First-principles data

Formula  Symmetry  System  Theory  Remark  Result
InCdTi₁₀  C2/m  -  PBEsol  -  lowest q = 0 optical phonon frequency ν_opt (minus sign if imaginary) 76.05 cm⁻¹
InCu₃  Pm3̄m  -  PET-OMAD-S (machine-learned potential)  -  bulk elastic modulus 116 GPa
ZnRh₂Hf  Fm3̄m  -  HISS  -  theoretical electronic band gap 0.00 eV
Mg₂TeS  Pm  -  r2SCAN  -  one-third of the trace of the high-frequency dielectric tensor 4.506; static refractive index n(0) averaged over directions 2.123
CO₂  C2  -  AM05  -  theoretical electronic band gap 7.58 eV
AlZn₂Cu₄  I4/mmm  -  PBEsol  -  lowest q = 0 optical phonon frequency ν_opt (minus sign if imaginary) 53.68 cm⁻¹; phonon contribution to the basal-plane electrical resistivity at 300 K 7.023 μΩ·cm; phonon-limited electrical resistivity ρc at 300 K 5.651 μΩ·cm; EPC constant λ 0.242; electronic mean free path ℓ at 300 K 18.27 nm
TaAgCl₆  R3̄  -  HISS  -  theoretical smallest valence-to-conduction band gap at the same k-point 3.911 eV
Al₂W  Cmcm  at p = 3 GPa  HSE06  without LO-TO splitting  highest optical phonon frequency at Γ 444 cm⁻¹